Crystal, Symmetry, Method, 1s orbital population per H atom (occupied states), Centre of gravity of the occupied H 1s states with respect to the top of the valence band [eV], 5p orbital population per I atom (occupied states), Centre of gravity of the occupied I 5p states with respect to the top of the valence band [eV]
LaCeH2I4, P-6m2, r²SCAN+rVV10, 1.2, -3.21, 5.2, -2.91